DFT-r2SCAN run on C₇Si₆Sn (R3m) finished: hole effective mass (harmonic mean over directions) = 0.599 mₑ
DFT-PBE run on CdIn₂Mg₂O₈Si (Cm), (001) in-plane biaxial strain of +1.6%, no out-of-plane cell relaxation (remark: doubtful) finished: hole effective mass (harmonic mean over directions) = 5.134 mₑ